First-principles data

α-cristobalite SiO2(101) with 4.9 single silanols per nm², reaction O-H* + GeCl4 + pyridine → O-GeCl3* + pyridine·HCl (first ligand exchange), 1.63 nm² cell | r2SCAN+rVV10 | length of the new Ge-O bond in the product 1.74 Å